Computed values

With r2SCAN with hybrid band edges, we obtain for amorphous Zr₀.₆Al₀.₄O₁.₈ in contact with InSb (remark: a learned potential made the glass; this method failed its lab check) an electron barrier height of 2.951 eV and a hole barrier height of 3.113 eV.
Calculations on Pd on a BP(001) substrate with DFT-r2SCAN yield an interface energy of -0.35 J m-2.
Calculations on the Pd₄S(001) [P-42₁c]/GeAsSe(001) [Pnna] interface with r2SCAN+rVV10 (remark: this method failed a lab check: work of separation) yield a work per unit area to separate the interface into two free surfaces of 1.69 J m-2.
With r2SCAN+rVV10 with HSE06 band edges, we obtain for Pm-3m TiRe(100) on I-42d CdSiAs2(101) (remark: this method failed a lab check: a barrier's change between two metals on one substrate) a ΦBn of 0.75 eV and a ΦBp of 0.70 eV.
With r2SCAN+rVV10, we obtain for the V₃S(100) [I-42m]/GaN(110) [F-43m] interface a shortest interatomic distance across the interface of 2.03 Å and a dipole potential step across the interface of -0.48 eV.
Calculations on ScAg₄ on a 4H-SiC(000-1) substrate with r2SCAN with HSE06 band edges (remark: this method failed its lab check) yield a ΦBn of 1.57 eV and a ΦBp of 1.56 eV.
With r2SCAN+rVV10, we obtain for the Y₂C(10-14) [R-3m]/SrY₂O₄(001) [Pnma] interface (remark: this method failed a lab check: work of separation) a work per unit area to separate the interface into two free surfaces of 1.08 J m-2.
With a dielectric-dependent hybrid + spin-orbit coupling, we obtain for the Ca₀.₅Pb₀.₅Sn₀.₇₅Ti₀.₂₅O₃/KNbO₃ heterojunction grown on Ca₀.₅Pb₀.₅Sn₀.₇₅Ti₀.₂₅O₃(001) a hole barrier from the first layer into the second layer of 0.735 eV, a computed bandgap of the first layer of 3.753 eV and a computed bandgap of the second layer of 2.910 eV.
Calculations on the ML MoS₂/Pd(100) interface with r2SCAN+rVV10 with HSE06 band edges (remark: this method failed a lab check: a barrier's change between two contacts, against spectra) yield a ΦBn of 0.952 eV and a ΦBp of 1.125 eV.
Calculations on the HfN(100) [Fm-3m]/HoRh(100) [Pm-3m] interface with r2SCAN+rVV10 yield a work per unit area to separate the interface into two free surfaces of 3.38 J m-2, a shortest interatomic distance across the interface of 2.15 Å and a Φ(film) − Φ(substrate) of -1.98 eV.
Calculations on Fm-3m Pd(100) on C2/c Li3TaO4(001) with r2SCAN+rVV10 with HSE06 band edges (remark: this method failed a lab check: a barrier's change between two metals on one substrate) yield a ΦBn of 2.72 eV and a ΦBp of 3.44 eV.
Calculations on the HfSi(001) [Pnma]/BaB₂Se₆(001) [Cmce] interface with r2SCAN+rVV10 yield a shortest interatomic distance across the interface of 2.29 Å and a dipole potential step across the interface of -0.76 eV.
With r2SCAN+rVV10, we obtain for P213 CoSi(110) on Pm-3m CsAu(110) (remark: this method failed a lab check: work of separation) a work per unit area to separate the interface into two free surfaces of 1.03 J m-2.
With r2SCAN+rVV10, we obtain for I-4 BPO4(100) on Fm-3m LaP(100) a work per unit area to separate the interface into two free surfaces of 0.32 J m-2, a shortest interatomic distance across the interface of 2.77 Å and a dipole potential step across the interface of -0.42 eV.
Calculations on CuFe in contact with amorphous Al₂O₃ with DFT-r2SCAN (remark: a learned potential made the glass) yield a work function of the separated electrode of 4.267 eV and an unrelaxed W_sep of 1.051 J m-2.
With r2SCAN+rVV10 with HSE06 band edges, we obtain for Fm-3m HgF2(110) on Pnma SrTa2O6(100) a hole barrier from the film into the substrate of -1.11 eV and an electron barrier from the substrate into the film of -3.43 eV.
Calculations on amorphous Hf₀.₈Zn₀.₂O₁.₈ in contact with GaN with r2SCAN with hybrid band edges (remark: a learned potential made the glass; this method failed a lab check: barrier for electrons) yield an electron barrier height of 1.799 eV.
Calculations on the Si₀.₄₆₈₇₅Ge₀.₅Sn₀.₀₃₁₂₅/Si₀.₂₈₁₂₅Ge₀.₇₁₈₇₅ heterojunction grown on Si₀.₂₈₁₂₅Ge₀.₇₁₈₇₅(110) with HSE06 + spin-orbit coupling yield an electron barrier from the first layer into the second layer of 0.106 eV, a hole barrier from the first layer into the second layer of -0.092 eV, a computed bandgap of the first layer of 0.934 eV and a computed bandgap of the second layer of 0.948 eV.
Calculations on an IrGe(001) [Pnma]/Ge₂ON₂(110) [Cmc2₁] Schottky contact with r2SCAN+rVV10 with HSE06 band edges (remark: this method failed a lab check: a barrier's change between two metals on one substrate) yield a ΦBn of 1.82 eV and a ΦBp of 2.64 eV.
Calculations on the TiAl(001) [P4/mmm]/CrN(100) [Fm-3m] interface with r2SCAN+rVV10 yield a shortest interatomic distance across the interface of 2.03 Å and a dipole potential step across the interface of 1.06 eV.
With r2SCAN+rVV10, we obtain for P-1 HfZrO4(101) [baddeleyite (-101)] on P63mc ZnO(10-10) a work per unit area to separate the interface into two free surfaces of 1.86 J m-2, a shortest interatomic distance across the interface of 1.98 Å and a dipole potential step across the interface of 0.40 eV.
With DFT-r2SCAN, we obtain for Zr₂Pd on an O-terminated diamond(110) substrate an interface energy of -7.16 J m-2.
Calculations on the RaF₂(110) [Fm-3m]/AgAlTe₂(101) [I-42d] heterointerface with r2SCAN+rVV10 with HSE06 band edges yield a hole barrier from the film into the substrate of -3.81 eV and an electron barrier from the substrate into the film of 2.03 eV.
With HSE06 with r2SCAN's spin-orbit shift, we obtain for a HfSeS/Mo₀.₂₅W₀.₇₅Te₂ heterobilayer (remark: unreliable, as it has next to no gap) a computed bandgap of the bottom layer of 1.223 eV and a computed bandgap of the top layer of 1.411 eV.
With DFT-r2SCAN, we obtain for Y on an O-terminated diamond(111) substrate an interface energy of -6.74 J m-2.
With r2SCAN+rVV10 with HSE06 band edges, we obtain for the LaAlO₃(100) [Pm-3m]/SrO₂(001) [I4/mmm] heterointerface a hole barrier from the film into the substrate of -0.61 eV and an electron barrier from the substrate into the film of -0.45 eV.
Calculations on amorphous Ti1O1.71N0.19 on Ge7Sn with dielectric-dependent PBE0 (remark: a learned potential made the glass; this method failed its lab check) yield a computed insulator band gap of 3.911 eV.
Calculations on CoZn13 on α-Ga2O3(0001) with r2SCAN with HSE06 band edges (remark: this method failed its lab check) yield a ΦBn of 1.06 eV and a ΦBp of 3.56 eV.
With r2SCAN+rVV10 with HSE06 band edges, we obtain for the AgIn₅Se₈(001) [P-42m]/Si(100) [Fd-3m] heterointerface a hole barrier from the film into the substrate of -0.28 eV and an electron barrier from the substrate into the film of -0.21 eV.
With r2SCAN with HSE06's opening, we obtain for a-SiO₂/largely crystalline HfO₂ with a layer of (Mo,Pr)Ox, Mo:Pr = 50:50 (remark: a learned potential made the glass; 4f levels left out) a computed bandgap (slab calculation) of 3.405 eV.
With r2SCAN+rVV10, we obtain for the AlP(110) [F-43m]/Ga₂AsP(100) [P-4m2] [zincblende (110)] interface a reversible work per unit area to separate the interface into two free surfaces of 2.18 J m-2, a shortest interatomic distance across the interface of 2.36 Å and a potential energy step across the interfacial dipole layer of -0.11 eV.
Calculations on Tl(0001) on YF3(111) (β-YF3 structure) with r2SCAN+rVV10 yield an interfacial distance of 2.28 Å.